DFT results

Task: estimate the PBEsol on HSE06 geometries result for Ir on Al's site in alpha-Al2O3 (R-3c) (charge -1, spin 1/2, about C1 symmetry, nucleus: Ir with 6 O at 2.04 to 2.27 Å, part of the defect and with the most spin) (remark: transition-metal guests' couplings missed their lab check; the orbital term is left out, and may be large; the isotropic part lacks core polarization).
Answer: axial ¹⁹³Ir hyperfine coupling b (A∥ = a + 2b) 22.4 MHz

Q: What does HSE06 give for Ir incorporated on the Ti sublattice in rutile TiO2 (charge +2, spin 3/2, about D2h symmetry, nucleus: Ir with 6 O at 1.89 to 1.94 Å, part of the defect and with the most spin) (remark: transition-metal guests' couplings missed their lab check; the orbital term is left out, and may be large; the isotropic part lacks core polarization; in a test radical the isotropic part was over 25% off the all-electron value)?
A: The axial ¹⁹³Ir hyperfine coupling b (A∥ = a + 2b) is -1.09 MHz.